First-principles data

| Compound | Case | Theory | Remark | net number of Pt atoms deposited per unit area per cycle at 100 °C [atoms/nm²] | net number of Si atoms deposited per unit area per cycle at 100 °C [atoms/nm²] |
|---|---|---|---|---|---|
| thermal ALD of PtSi on Si-terminated PtSi(011) (axes b < a < c) from Pt(CH3)2(cod), then SiH2I2 | doses: 10 Pa for 2 s then 100 Pa for 10 s, with 5 s purges, cod: 1,5-cyclooctadiene | a mean-field microkinetic model on RPBE//rev-vdW-DF2 (worse than guessing on published processes) | this model missed its lab check; growth from the precursor alone may be false; the model has no sink for the precursor's carbon, so any that stays limits growth; some by-products' volatility is assumed; saturation is unsure, as dense layers rebuild the surface; no growth of PtSi, with solid SiC favoured; that may be false, as this functional puts deposition too far uphill | 0.00 | 0.00 |